With r2SCAN meta-GGA, we obtain for a Ge1 Sc3 Te2(001) slab (space group Fddd) (12.0 Å film) a density of states within about 0.2 eV of the Fermi energy of 0.604 states/eV per atom.
Calculations on Ba2CoN2 (space group I4/mmm) with DFT (PBEsol) yield a cell parameter a of 4.015 Å, a unit cell dimension c of 12.67 Å, a D_calc of 5.881 g cm⁻³, a mean nearest-neighbour (NN) spacing of 2.155 Å and a separation of the closest pair of atoms of 1.700 Å.
With r2SCAN meta-GGA, we obtain for Ag(Cu) in Ca1 Cu2 O3 (space group Pmmn) (1 in 16) a cell parameter a of 4.178 Å, a b of 9.915 Å, a unit cell dimension c of 3.572 Å, an average distance from the dopant site to its 4 nearest neighbors of 2.229 Å and a relative change in mean atomic volume of 1.023 %.
With HSE06 hybrid DFT, we obtain for the (11-20) surface of AgCu4Al3 (space group P3m1) (6.8 Å film) a theoretical band gap Eg of 0.0 eV.
Calculations on a neutral Au-on-V antisite in VAu3 (space group I4/mmm) (32-atom cell) with DFT-LDA yield a density of states within about 0.4 eV of the Fermi energy of 0.818 states/eV per atom, a spin polarization around the Fermi energy of 12.13 %, a total spin magnetic moment of the cell of 3.041 μB and a largest single-site spin moment (m_max) of 2.051 μB.
With B1WC, we obtain for Se substituting for Sb (site 3 of 4) in CdAl4Sb4S (space group R3m) (1 in 16) a theoretical energy of the lowest unoccupied state relative to the highest occupied state of 0.000 eV.
With HSEsol, we obtain for Mo1 Pt1 Ta2 (space group P4/mmm) a density of states within about 0.4 eV of the Fermi energy of 0.621 states/eV per atom.
With r2SCAN meta-GGA, we obtain for Ca1 O6 Ru1 Zn3 (space group R-3c) (remark: doubtful: the cell and its end members may not have kept one structure) an energy of mixing ΔE_mix (reference states: Ca4RuO6 and Zn4RuO6, both in space group R-3c) of 66.06 meV per atom.
With DFT (PBEsol), we obtain for Mg4 O12 Ti1 Zr3 (space group P-1) (remark: doubtful) a conduction-band effective mass of 1.22 m0.
Calculations on Fe(Pt) in NiAs-type PtSn (space group P6_3/mmc) (1 in 16) with DFT (PBEsol) yield a density of states within about 0.4 eV of the Fermi energy of 0.398 states/eV per atom, a spin polarization around the Fermi energy of -12.74 % and a largest single-site spin moment (m_max) of 1.813 μB.
Calculations on Ge1 S2 Sc3 (space group P-3m1) with DFT-LDA yield a density of states within about 0.4 eV of the Fermi energy of 0.450 states/eV per atom.
With PET-OMat-S (machine-learned potential), we obtain for Ga3 Mn1 Y2 (space group P6_3/mmc) a shear modulus (VRH average) of 45.13 GPa, a VRH-averaged elastic modulus E of 111.2 GPa, a single-crystal elastic constant C11 of 127.5 GPa, a single-crystal elastic constant C12 of 41.42 GPa, a single-crystal elastic constant C13 of 36.88 GPa and a single-crystal elastic constant C33 of 136.0 GPa.